At the r2SCAN+rVV10 level, acetic acid adsorbed on amorphous SiO2 with 4.1 OH per nm² (coverage 0.69 per nm², intact) (remark: one small patch, and a learned potential made the glass; the surface is metastable, as it has a lower form) shows a shortest hydrogen bond donated by surface O-H groups, H···O distance of 1.74 Å, a largest change in C-O bond length on adsorption of -0.032 Å, a largest change in O-H bond length on adsorption of 0.018 Å and a largest change in C-C bond length on adsorption of -0.008 Å.